formula  symmetry  theory  result
Mg6Zn5Sn  Immm  r2SCAN  plasma frequency 7.88 eV; rms Fermi velocity 11.5 ×10⁵ m/s; resistivity times mean free path 9.60 ×10⁻¹⁶ Ω m²; lowest plasma frequency 7.42 eV; highest plasma frequency 8.25 eV; resistivity times mean free path along best axis 8.83 ×10⁻¹⁶ Ω m²
Ba2FeNi2N2  Cmce  r2SCAN  states at the Fermi level 0.34 per eV per atom
Sc3Mg5  Cmmm  r2SCAN  nearest neighbours (Sc–Mg) 3.08 Å; nearest neighbours (Mg–Mg) 3.11 Å
CuMg2WO6  P1  r2SCAN+U  mean Bader charge (Cu) 1.20 e; mean Bader charge (Mg) 1.77 e; mean Bader charge (W) 3.16 e; mean Bader charge (O) -1.32 e